According to optB86b-vdW, orthorhombic CrMnAs₂ (Pmn2₁, no. 31) has a net magnetic moment μ of 0.74 μ_B/atom.